amorphous InGaZnO4 with 6.9 OH per nm², band of the bend of OH bonded to Al and In (the higher in wavenumber of 2 such; one mode per cell) at the reacting site after the step O-AlCl2* + H2O → O-AlCl(OH)* + HCl (earlier: AlCl3 monomer binds at O-H and loses Cl as HCl), 1.2 nm² cell by rev-vdW-DF2 (remark: such values missed their lab check in r2SCAN+rVV10; one small patch, and a learned potential made the glass; the product may have lower forms) -> band position (harmonic approximation) 1119 1/cm
zinc-blende boron monoarsenide, H_{i}, overall spin moment 0 μB when the defect charge is +1, 1 μB when it is 0 by DD-r2SCAN + one-dimensional multiphonon theory with HSE06 coupling (remark: other routes probably dominate; such values missed their lab check badly, and real capture can be far faster) -> hole capture cross-section σp at 300 K via direct multiphonon emission, defect charge q = 0 before capture 1.9e-18 cm²
alpha-Al2O3 in R-3c, C on Al's site next to Ge on Al's site, in its lowest form at each charge by HSE06 hybrid DFT (remark: the supercell may bias an open shell's anisotropy; not checked against measurements) -> biaxial strain coefficient of the formation energy ((001) plane, tensile strain positive) in charge state +1, Fermi energy at the valence-band maximum 210 meV/%, first derivative of the defect formation energy with respect to tensile strain, [100] uniaxial stress, q = +1, Fermi level pinned at the top of the valence band 74 meV/%
O dangling bond (backed by one Si) with added F near the interface of SiO2 on Si(001), 4.0 Å into the a-SiO2 from interface 1 by r2SCAN meta-GGA (remark: one site in one model; a lower structure may be missing; the passivant doesn't stay bonded at the defect; the defect moves or rebonds away from this site; the same calculation in HSE06 missed its lab check) -> (-1/-2) charge transition level above the Si VBM 0.26 eV
ZrO2 in the centrosymmetric, antipolar orthorhombic Pbca structure, epitaxial constraint: polar phase (011), biaxial strain +1%, orientation chosen by lowest energy for this phase by DFT (PBEsol) (remark: not checked against measurements) -> energy relative to the polar orthorhombic Pca2_1 film -6.7 meV per formula unit
am-Ga2O3, O atom (bonded to 2 Ga; to 3 Ga without the defect; 2.53 Å from the defect) at an O vacancy (charge +2; the missing O was bonded to 3 Ga; nearest metals Ga at 2.4 Å, Ga at 2.5 Å, Ga at 2.7 Å, Ga at 3.1 Å and Ga at 3.7 Å) by HSE06 on r2SCAN geometries (remark: such values missed their lab check; a learned potential made the glass; includes a lasting rearrangement of the glass) -> ¹⁷O quadrupole coupling C_Q (eQV_zz/h) 5.05 MHz
gas-phase oxidative addition Rh(C2H4)2(acac) + CH4 → RhH(C2H4)2(acac)(CH3), acac: acetylacetonate by PBE0-D3(BJ)//ωB97X-D3(BJ) (remark: the same calculation in ωB97M-V missed its lab check on transition metals' reaction enthalpies; a species has a lower, rearranged form) -> H(products) − H(reactants) at 298 K 115.7 kJ mol⁻¹
Zn2SnO4 (P4122) doped with Mo on 6.25% of the Sn sites (7.7×10²⁰ cm⁻³), periodically doped with neutral impurities, r2SCAN cell parameters from before doping, excluding SOC by TASK on r2SCAN geometries (remark: not checked against measurements) -> doping-induced valence band edge shift (aligned at the host cores) -0.006 eV, Bloch character retained by the valence band edge 99 %, fraction of the valence band edge state on molybdenum 0.2 %, VBM exchange splitting ΔEex (minority − majority) 0.005 eV, dopant-induced CB edge shift (host-core reference) 0.082 eV, remaining spectral weight at the bottom of the conduction band 94 %
cubic indium monoarsenide in F-43m, cubic, Nb_{In}, +1 charge state with 1 unpaired e⁻, excluding scattering by free carriers by r2SCAN + T-matrix and Boltzmann transport (remark: this method missed its lab check on dopants that give free carriers; the defect's scattering is probably a little low; leaves out scattering by the defect's spin or reorientation; the host's gap nearly or wholly closes in this functional; sensitive to a small gap between the defect's levels) -> lattice thermal conductivity (LTC) with 1 × 10^17 defects/cm^3 at T = 300 K 24.2 W/m-K, lattice component of the thermal conductivity at 300 K with 1 × 10¹⁸ defects per cm³ 23.9 W/m-K, lattice thermal conductivity at 300 K for a defect concentration of 1 × 10¹⁹ cm⁻³ 22.1 W/m-K, phononic thermal conductivity at 300 K with 1 × 10²⁰ defects per cubic centimeter 14.9 W/m-K, phonon thermal conductivity at 300 K and a defect density of 1 × 10²¹ cm⁻³ 7.06 W/m-K
a-In-Ga-O (cation ratio In:Ga = 2:1), O atom (bonded to 4 In; 3.85 Å from the defect) at interstitial H (charge +1; as a hydroxyl; nearest metals Ga at 2.4 Å, In at 2.6 Å, Ga at 2.8 Å, Ga at 2.9 Å and In at 3.0 Å) by HSE06 on r2SCAN geometries (remark: such values missed their lab check; a learned potential made the glass; the sign means little, as η is near 1) -> ¹⁷O quadrupole coupling C_Q (eQV_zz/h) -1.68 MHz
gaseous ClCN, name: cyanogen chloride by binary-encounter-Bethe (BEB) theory on G0W0 levels//ωB97X-D3(BJ) (remark: not checked against measurements) -> total electron-impact ionization cross section at 15 eV 0.393 Å², total electron-impact ionization cross section at 20 eV 1.70 Å², total electron-impact ionization cross section at 30 eV 3.76 Å², total electron-impact ionization cross section at 50 eV 5.63 Å², total electron-impact ionization cross section at 70 eV 6.12 Å², total electron-impact ionization cross section at 100 eV 6.06 Å²
a-Ga-Zn-O (cation ratio Ga:Zn = 1:1), Zn atom (neighbours O at 1.91, 1.95 and 2.04 Å; H at 1.60 Å; nearest metal Zn at 2.69 Å; 1.6 Å from the defect) at interstitial H (charge -1; as H on metal; nearest metals Zn at 1.6 Å, Zn at 1.7 Å, Ga at 2.8 Å, Ga at 3.3 Å and Zn at 3.4 Å) by HSE06 on r2SCAN geometries (remark: such values missed their lab check; a learned potential made the glass; usually not the lowest form at this charge; includes a lasting rearrangement of the glass) -> ⁶⁷Zn quadrupolar coupling constant C_Q 26.6 MHz, EFG asymmetry parameter η 0.08
diamond cubic Si in Fd-3m, Ga on Si's site next to interstitial Mn, charge +1, spin 5/2, about C3v symmetry, nucleus: Mn with 1 Ga at 2.47 Å and 9 Si at 2.52 to 2.82 Å, part of the defect and with the most spin by PBEsol on HSE06 geometries (remark: transition-metal guests' couplings missed their lab check; the orbital term is left out, and may be large) -> ⁵⁵Mn isotropic hyperfine coupling constant -66.4 MHz, A_aniso(⁵⁵Mn) (A∥ = A_iso + 2A_aniso) -1.96 MHz
amorphous multicomponent oxide with In, Ga and Zn cations in a mole ratio of 3:1:1, O atom (bonded to 3 In; 3.09 Å from the defect) at an O vacancy holding one H (charge -1; as H on metal; the missing O was bonded to 2 In, 1 Ga and 1 Zn; nearest metals Zn at 2.0 Å, Ga at 2.1 Å, In at 2.3 Å, In at 2.5 Å and In at 3.2 Å) by HSE06 on r2SCAN geometries (remark: such values missed their lab check; a learned potential made the glass; it may ionize in a larger cell; metals trap two of the electrons, and in HSE06 such forms are almost never as stable as charge +1) -> ¹⁷O quadrupole coupling C_Q (eQV_zz/h) 3.70 MHz
a-Ga-Zn-O (cation ratio Ga:Zn = 5:1), O atom (neighbours Ga at 1.86 Å (which has 4 O), Ga at 1.86 Å (4 O), Ga at 1.97 Å (4 O); 2.4 Å from the defect) at an O vacancy (charge 0; the missing O was bonded to 3 Ga; nearest metals Ga at 1.4 Å, Ga at 1.6 Å, Ga at 2.0 Å, Ga at 2.8 Å and Zn at 3.1 Å) by r2SCAN meta-GGA (remark: not checked against measurements; a learned potential made the glass; with the core hole its sign may differ) -> ΔEB(O 1s, initial state) with respect to the pristine-film O average 0.34 eV, ΔEB(O 1s, initial state) with respect to the same site in the defect-free cell 0.43 eV
substitutional P on Si sites at the (114)[1-10] symmetric tilt grain boundary of C11b-MoSi2, Si substitutional site, 3.5 Å off the boundary plane, 1 solute/0.81 nm² by r2SCAN meta-GGA (remark: not checked against measurements) -> bulk-to-segregation-site energy difference for the solute, substitutional in bulk MoSi2 as reference (negative = exothermic segregation) -0.15 eV